Computed values

CaAl2Se2S2 (space group Cccm) | GW (G0W0 from r2SCAN) | calculated band gap: 5.01 eV
PtAgSb (space group F$\bar{4}$3m) | r²SCAN | interband contribution to ε$_2$ at 0.5 eV: 16 | interband contribution to ε$_2$ at 0.75 eV: 48 | interband contribution to ε$_2$ at 1 eV: 29 | interband contribution to ε$_2$ at 1.25 eV: 12 | interband contribution to ε$_2$ at 1.5 eV: 6.6 | interband contribution to ε$_2$ at 2 eV: 3.2